compound; symmetry; functional; remark; result
orthorhombic In2 Pt1 Sr1; Cmcm; r²SCAN; -; "⟨V_Bader⟩(Sr) 19.5 Å³; ⟨V_Bader⟩(Pt) 28.1 Å³; ⟨V_Bader⟩(In) 25.4 Å³"
NbPdTe5; Pnma; r2SCAN+rVV10; metallic, and in good metals electrons carry most of the heat; "bulk-to-shear modulus ratio 2.27; speed of sound (longitudinal) 2.80 km/s; shear wave velocity 1.47 km/s; average sound velocity 1.65 km/s; Debye temperature 162 K; lower limit of lattice thermal conductivity 0.35 W/(m K)"
orthorhombic As1 Co1 Sb1; Pmn2₁; r²SCAN; -; "As 4s electron count per atom (filled states) 1.7; centre of gravity of the occupied As 4s states with respect to the Fermi energy -11.06 eV; As 4p electron count per atom (filled states) 3.5; centre of gravity of the occupied As 4p states with respect to the Fermi energy -3.47 eV"
rhombohedral Cr1 Mo2 O6 V1; R3; r2SCAN+U; -; "C11 304 GPa; C12 153 GPa; C13 170 GPa; C33 290 GPa; C44 110 GPa; C14 -11.4 GPa"
orthorhombic Au1 La1 Si2; Cmcm; r²SCAN; -; "La 5d PDOS at EF (states/eV/La atom) 0.30; La 4f PDOS at EF (states/eV/La atom) 0.093; Au 5d PDOS at EF (states/eV/Au atom) 0.083; Si 3p PDOS at EF (states/eV/Si atom) 0.20"
orthorhombic Ga3 La2 Pd5; Ibam; r²SCAN; -; "shortest Pd–Ga bond length 2.51 Å; shortest La–Pd bond length 2.97 Å"
monoclinic C₁₂H₁₄Cl₂I₄N₂Pb; P2₁/c; r2SCAN+rVV10; -; "Cl 3p electron count per atom (filled states) 5.1; centroid of the occupied Cl 3p PDOS (E_VBM = 0) -3.67 eV"
cubic Co1 Hf1 In1 Rh1; F4̄3m; r²SCAN; -; "C_abs/V of a small sphere in water (400–700 nm) 12 μm²/μm³; C_abs/V of a small sphere in water (700–1350 nm) 5.4 μm²/μm³"